DFT results

r2SCAN+rVV10 on r2SCAN geometries run on aluminum (space group Fm-3m, #225), cleavage fracture on a (111) plane decorated with Cu_Al substitutional defects, Cu coverage 3.63 atoms nm⁻² or 1 per 4 primitive 1×1 cells, no net cell charge, cleavage through a 2.30 Å interlayer gap (remark: not checked against measurements) finished: change in rigid work of separation per Cu atom relative to the pure crystal = 0.18 eV, σ_max of the rigid traction–separation curve (estimated at the r²SCAN peak position) = 14.9 GPa, estimated change in peak cohesive stress (σ_max − σ_max,pure)/σ_max,pure at the r2SCAN peak-traction opening = 6.6 %